First-principles data

## Ga3AlP4 (space group P-43m, #215), interstitial Ni atom, alloy with an ordered atomic arrangement
G0W0 from r2SCAN + r2SCAN relaxation energies results
remark: a lower state may be missing; less sure for a partly filled d or f shell; not converged with the cell's size; not checked against measurements
E(+/0) - E_VBM: 0.81 eV

## TiO2(001) (anatase, hydroxylated, terminal OH at 4.7 nm⁻²), C atom (in C4H10AlO; bonded to H, O and 2 C) of the adsorbed product of the step O-H* + AlMe2(OiPr) → O-AlMe(OiPr)* + CH4, θ = 0.78 nm⁻²
r2SCAN+rVV10 results
remark: the real surface's full reconstruction is left out; the product may have lower forms
d(C–H): 1.10 Å
d(C–O): 1.45 Å
r(C-C): 1.52 Å
height above the topmost non-hydrogen atom of the adsorbate-free surface: 2.6 Å

## non-crystalline In-Ga oxide of metal composition In:Ga = 1:1, In atom (bonded to 5 O; 2.44 Å from the defect) at an O vacancy with one H 3.7 Å away (charge -1; as H on metal; the missing O was bonded to 1 In and 2 Ga; the metals nearest to the vacant site are In at 1.5 Å, In at 2.0 Å, In at 2.4 Å, In at 3.3 Å and Ga at 3.3 Å)
r2SCAN results
remark: such values missed their lab check, which had only other elements; a learned potential made the glass; it may ionize in a larger cell; metals trap two of the electrons, and in HSE06 such forms are almost never as stable as charge +1
¹¹⁵In NMR quadrupolar coupling parameter C_Q: 368 MHz
electric-field-gradient (EFG) asymmetry η: 0.58

## InAlP2 (space group P-4m2, #115), interstitial Ru atom
DD-RSH-CAM results
remark: a lower state may be missing; less sure for a partly filled d or f shell; a charge may not be stable; this method missed its lab check
E(0/2−) - E_VBM: 2.24 eV
E_CBM - E(0/2−): 0.13 eV

## beta-silicon nitride (space group P6_3/m, #176), C at the Si position adjacent to Hf at the Si position, charge -3, spin 1/2, about C1 symmetry, nucleus: N with 1 C at 1.38 Å, 1 Si at 1.70 Å and 1 Hf at 2.03 Å, 1.38 Å from the atom with the most spin
HSE06 results
¹⁴N isotropic hyperfine coupling constant: -1.80 MHz
¹⁴N anisotropic hyperfine constant b (A∥ = a + 2b): 4.85 MHz
C_Q(¹⁴N): 2.14 MHz
EFG asymmetry (V_xx − V_yy)/V_zz: 0.42
net unpaired spin inside the atomic Voronoi polyhedron: 0.120 electrons
p-orbital spin population in the atom's PAW sphere: 0.046 electrons

## non-crystalline Ga-Zn oxide of metal composition Ga:Zn = 5:1, O atom (bonded to 2 Ga and 1 Zn; 3.28 Å from the defect) at interstitial H (charge +1; as a hydroxyl; nearest metals Ga at 2.4 Å, Zn at 2.5 Å, Zn at 2.5 Å, Ga at 2.6 Å and Ga at 2.8 Å)
HSE06 on r2SCAN geometries results
remark: such values missed their lab check; a learned potential made the glass; the sign means little, as η is near 1
C_Q(¹⁷O): -3.89 MHz

## lone Y ad-atom on Rh(111)
r2SCAN+rVV10 results
remark: this method missed its lab check on barriers; the slab's magnetism may be an artefact
minimum activation energy for surface diffusion by hopping: 0.178 eV

## the reaction Ni(CH2CHCH2)Cp(g) + 3 CH3CH(CH3)OH(g) → Ni(s) + 3 CH3C(CH3)O(g) + 8/3 CH3CHCH2(g)
CCSD(T) with measured sublimation enthalpies results
ΔH_r at 298 K: 0.29 eV

## polar o-HfO2 co-doped on the cation sublattice with Mg (3.12%) and Nb (6.25%), 0 GPa, Hf29Nb2MgO64 quasirandom supercell, single configuration
PBEsol results
direction-averaged clamped-strain static permittivity: 23.3
static k value along the long a-axis at fixed strain: 20.8
strain-clamped static dielectric constant ε_bb: 25.9
ε_c at fixed strain (static, polar axis): 23.2

## polar orthorhombic (Pca21) Hf0.25Zr0.75O2 with Si on 6.25% of the cation sites, stress-free, one quasi-random Zr23Hf7Si2O64 cell, uniform polarization reversal through the tetragonal structure
r2SCAN results
remark: not checked against measurements; a more distorted form of the stress-free polar phase is lower
energy barrier to polarisation reversal, ΔE_b: 15.6 meV per formula unit
energy of the switched state referenced to the as-built state, dopants staying on the same sites: 13.8 meV per formula unit
half the switched polarization along c: 37.4 μC/cm²

## gaseous BH2F, name: fluoroborane
binary-encounter-Bethe (BEB) theory on G0W0 levels//ωB97X-D3(BJ) results
remark: this method missed its lab check
maximum total electron-impact ionization cross section: 3.55 Å²

## atomic H adsorbed on Al-terminated RuAl(100) precovered with 2.5 acac per nm², 1.61 nm² cell, acac: acetylacetonate
r2SCAN+rVV10//rev-vdW-DF2 results
remark: the same calculation in rev-vdW-DF2 missed its lab check on clean surfaces; the clean surface's cell may differ in width
change in adsorption energy relative to the clean surface (positive = weaker binding): -0.12 eV

## h-boron nitride (space group P6_3/mmc, #194), Si at the B position adjacent to a vacancy on the N sublattice, at the measured lattice, charge -1, spin 1/2, about C2 symmetry, nucleus: N with 2 B at 1.42 to 1.43 Å and 1 Si at 1.86 Å, 1.86 Å from the atom with the most spin, mean of 2 alike
HSE06 results
¹⁴N isotropic hyperfine coupling constant: 7.35 MHz
¹⁴N anisotropic hyperfine constant b (A∥ = a + 2b): 1.02 MHz
C_Q(¹⁴N): -0.54 MHz
EFG asymmetry (V_xx − V_yy)/V_zz: 0.58
net unpaired spin inside the atomic Voronoi polyhedron: 0.023 electrons
s-orbital spin population in the atom's PAW sphere: 0.002 electrons

## the gas-phase oxygen transfer Rh(C2H4)2(acac) + N2O → RhO(C2H4)2(acac) + N2, acac: acetylacetonate
ωB97M-V//ωB97X-D3(BJ) results
remark: this method missed its lab check on activation energies; a far lower saddle may exist
enthalpic barrier at 298 K from infinitely separated reactants along the triplet reaction path: 173.1 kJ/mol

## interstitial Zn near the interface of amorphous HfO2 on amorphous InGaZn4O7, 7.1 Å into the amorphous InGaZn4O7 from interface 2, bonded to 4 O + 1 Zn at charge +2
HSE06 results
remark: one site in one model
total spin magnetisation in charge state +2: 0.00 μ_B
shortest bond distance from the Zn atom, to a neighbouring O, charge state +2: 1.928 Å
IAO partial charge on Zn (charge state +2): 1.47 e

## Si-C bond scission in Si(OH)F2-CH3 (low-k SiCOH cluster model) by aqueous OH⁻ in the presence of N(CH3)4⁺, 3 extra explicit H2O, [preassociated etchant] = 1 M, associative mechanism
ωB97M-V/SMD//B3LYP-D4 results
remark: this method missed its lab check
gas-phase electronic contribution to the activation free energy at 25 °C: 175.0 kJ/mol
continuum solvation contribution to ΔG‡ at 25 °C: -18.7 kJ/mol
zero-point component ΔE_ZPE of the Gibbs activation energy at 25 °C: -17.2 kJ/mol
finite-temperature enthalpy correction to the Gibbs free energy barrier (without ZPVE) at 25 °C: 0.6 kJ/mol
activation entropy term −TΔS‡ at 25 °C: 0.9 kJ/mol

## EtOH adsorbed on hydroxylated MgO(111), with 13.1 bridging OH per nm², molecularly adsorbed at 1.09 per nm²
rev-vdW-DF2//r2SCAN+rVV10 results
remark: not checked against measurements
adsorption energy (negative if bound): -0.58 eV

## CuAl2 (space group I4/mcm), free-standing 0.75 nm thick (101) film, 12 atomic layers, both faces Al-terminated and cut 0.34 Å above the next Cu layer, with 4.3 N atoms/nm² adsorbed in an ordered layer on the top face, 300 K, current along [1-1-1], by projection on atomic spheres
r2SCAN results
remark: partly reconstructed from the ideal cut
relative contribution of atomic layer 6 from the top (aluminum) to the ballistic conductance: 5.9 %
relative contribution of atomic layer 7 from the top (aluminum) to the ballistic conductance: 5.2 %
relative contribution of atomic layer 8 from the top (copper) to the ballistic conductance: 13.7 %
relative contribution of atomic layer 9 from the top (aluminum) to the ballistic conductance: 5.8 %
relative contribution of atomic layer 10 from the top (aluminum) to the ballistic conductance: 5.7 %
relative contribution of atomic layer 11 from the top (copper) to the ballistic conductance: 15.8 %

## surface-bound C2H2 on aluminum-terminated NiAl(100)
detailed balance with unit sticking on optB88-vdW//rev-vdW-DF2 results
remark: the same calculation in rev-vdW-DF2 missed its lab check on binding energies
log10 of the desorption rate constant in s⁻¹ at 200 °C: -16.2
log10 of the desorption rate constant in s⁻¹ at 300 °C: -10.4
log10 of the desorption rate constant in s⁻¹ at 400 °C: -6.3

## O_i in a-Ga-Zn-O (Ga:Zn = 1:2), where the defect of charge 0 is a peroxide species, first O coordinated to Ga at 1.86 Å and Zn at 2.09 Å, second to Zn at 1.91 and 2.12 Å
DD-PBE0 results
remark: a learned potential made the glass; not checked against measurements, and a related check on crystals missed; one site in one model
E_CBM - E(0/2−): 1.86 eV
E(0/2−) - E_VBM: 2.12 eV

## ZrSiO4 (zirconium silicate) (space group I4_1/amd, #141), F at the O position adjacent to N at the O position, energetically preferred configuration in each charge state
HSE06 results
remark: not checked against measurements
relaxation volume in charge state +1 with the Fermi level at the valence band maximum: 3.9 Å³
relaxation volume in charge state +1 with the Fermi level at the conduction band minimum: 8.3 Å³

## lone F atom on free-standing monolayer h-BN with one B vacancy whose 3 bordering atoms are exchanged for O, where it comes down on the surface
r2SCAN+rVV10 results
frozen-sheet ν̃_harm of the highest guest mode: 622 cm⁻¹
2nd highest harmonic wavenumber of the guest with the sheet frozen: 250 cm⁻¹
harmonic frequency of the adsorbate's 3rd highest mode (substrate held fixed): 215 cm⁻¹

## magnesium and vanadium co-doped zinc blende AlN, 8.33 at.% Mg and 4.17 at.% V on the cation sublattice, 0 GPa, Al42Mg4V2N48 quasirandom supercell, single configuration
HSE06 on r2SCAN+rVV10 geometries results
remark: this method missed its lab check
computed energy gap (counting any defect levels): 1.78 eV

## non-crystalline In-Ga oxide of metal composition In:Ga = 1:2, O atom (bonded to 3 Ga; to 1 In and 2 Ga without the defect; 1.74 Å from the defect) at interstitial H (charge -1; as a hydroxyl; nearest metals Ga at 2.4 Å, In at 2.7 Å, Ga at 2.8 Å, Ga at 3.1 Å and Ga at 3.2 Å)
r2SCAN results
remark: such values missed their lab check; a learned potential made the glass; metals trap two of the electrons, and in HSE06 such forms are almost never as stable as charge +1; includes a lasting rearrangement of the glass
C_Q(¹⁷O): 4.13 MHz
electric-field-gradient (EFG) asymmetry η: 0.36